Calculated properties

According to PBEsol, As1 Ga4 In3 P6 in No. 160 has a calculated band gap of 0.7 eV. According to HISS, N3 Nb2 Ti1 in No. 194 has a calculated band gap of 0.0 eV. According to DD-RSH-CAM, CsKLi4AsP in Pmm2 (on the lattice of CsRbLi4AsP) has a calculated band gap of 1.7 eV. At the PBEsol level, Zn4S2SeTe in C2/m shows a calculated band gap of 0.0 eV.